Calculated properties

Experiment gives K0.5Bi0.5TiO3 (alloy, tetragonal, P4mm) a density of 5.77 g/cm³ (ceramic, 298 K, X-ray density, powder XRD Rietveld). According to PBE, KBiTi₂O₆ (space group Pmm2, No. 25) has a density of 5.230 g/cm³, a mean distance to the nearest neighbour of 1.999 Å, a lattice constant a of 3.771 Å, a lattice constant b of 7.691 Å, a lattice constant c of 4.815 Å and a mean distance from the Ti site to its 6 nearest neighbours of 2.131 Å.
According to PBEsol, Sn2GeSi5 (space group Pmm2) (remark: doubtful: the gap is so narrow that the bands may be crossed or inverted) has a computed smallest direct gap of 0.266 eV.
At the SCAN level, ScAuGe (space group P4₂/mmc, No. 131) shows a density of states within about 0.4 eV of the Fermi level of 0.612 states/eV per atom.
According to PBE+U, Ca₅TiMn₄O₁₅ (space group Pmm2, No. 25) has a volume of 11.3 Å³/atom.
According to PBE, CoCuAl (space group F-43m) has a density of states within about 0.2 eV of the Fermi level of 1.023 states/eV per atom, a mean Fermi velocity of 2.585 10⁵ m/s, a spin polarisation near the Fermi level of -40.62 % and a largest spin moment on one atom of 0.668 μB.
At the PBEsol level, ordered AlP₀.₅As₀.₅ (space group R3m, No. 160) (on the lattice of Ga2PAs) shows a shear modulus (Hill average) of 42.56 GPa, a Young's modulus (Hill average) of 109.3 GPa, an elastic constant C11 of 149.8 GPa, an elastic constant C12 of 56.21 GPa and an elastic constant C13 of 46.87 GPa.
At the RPBE level, TaSSe (space group P3̄m1, No. 164) (P-3m1 order with 25% unlike pairs) (remark: doubtful: it includes the strain energy of another functional's geometry) shows an energy relative to the P63mc order of -1.498 meV/atom.
At the PBE level, Zr₂CS MAX phase (remark: doubtful: it includes the strain energy of another functional's geometry) shows a formation energy of -1.45 eV/atom.